1. CoRuAl2 (No. 225): r2SCAN energy of formation -0.64 eV per atom
2. Pd2Hg (No. 139): r2SCAN energy of formation -0.17 eV per atom
3. NaCdAsTe3 (No. 160): r2SCAN energy of formation -0.43 eV per atom
4. LiCdInO3 (No. 12): r2SCAN energy of formation -1.69 eV per atom
5. LiCaSn4 (No. 123): r2SCAN energy of formation -0.33 eV per atom
6. Na2PbS2 (No. 164): r2SCAN energy of formation -1.01 eV per atom
7. PbPtTe (No. 198): r2SCAN energy of formation -0.42 eV per atom
8. Na2Zr3H4O5 (R3m): r2SCAN+rVV10 energy of formation -2.07 eV per atom
9. Ni5Be4Si3 (No. 166): PBEsol energy of formation -0.52 eV per atom
10. cubic Laves phase YbRh2: r2SCAN energy of formation -0.64 eV per atom
11. YbNiBC (No. 129): r2SCAN energy of formation -0.45 eV per atom
12. GeAsH (No. 160): PBEsol energy of formation 0.10 eV per atom
13. Hf2RuPd (No. 225): PBE energy of formation -0.65 eV per atom
14. Li3IrPd (R-3m): r2SCAN energy of formation -0.27 eV per atom
15. Nb4CuBe (No. 124): r2SCAN energy of formation -0.03 eV per atom
16. ordered TlI0.5Cl0.5 (No. 123): r2SCAN+rVV10 energy of formation -0.95 eV per atom